(101)-oriented alpha-cristobalite SiO₂ with 4.9 Q3 Si-OH surface sites per nm², band of the O-H stretch of weakly hydrogen-bonded OH bonded to Si (2 modes per cell) at the reacting site after the step O-H* + HfCl4 → O-HfCl3* + HCl, cell covering 1.6 square nanometres; r²SCAN+rVV10 (remark: such values missed their lab check in r2SCAN+rVV10; the product may have lower forms); harmonic vibrational frequency of the band's lowest mode 3777 cm-1; max. harmonic freq. in the band 3783 cm-1